Simulation summary

Within HSE06 (partly with r2SCAN force constants) + T-matrix and Boltzmann transport, the B(C) defect in zinc-blende SiC (charge -1, no free-carrier scattering, 1e20 defects/cm³) (remark: the same calculation in r2SCAN missed its lab check on dopants that give free carriers; the defect's scattering is probably a little low; the change in the bonds probably reaches beyond the atoms calculated) is found to have a ⟨τph-def⁻¹⟩ at 2 THz of 0.013 ns⁻¹, a ⟨τph-def⁻¹⟩ at 3 THz of 0.066 ns⁻¹, a ⟨τph-def⁻¹⟩ at 4 THz of 0.22 ns⁻¹, a ⟨τph-def⁻¹⟩ at 6 THz of 1.4 ns⁻¹, a ⟨τph-def⁻¹⟩ at 8 THz of 8.6 ns⁻¹ and a ⟨τph-def⁻¹⟩ at 12 THz of 19 ns⁻¹.